Simulation summary

With DFT-PBEsol, we obtain for neutral Hg on the Te site (site 6 of 7) in Cd<sub>5</sub>Hg<sub>2</sub>Te<sub>7</sub> [Cm] (relative to the pure elements, supercell of 42 atoms) a defect formation energy of 2.48 eV.